Calculated properties

With DFT (r2SCAN), we obtain for PbSe2O5 (lead diselenite) (P2_1/c, No. 14) ([010] axis strained uniaxially by -0.5%) a theoretical smallest direct gap of 3.647 eV.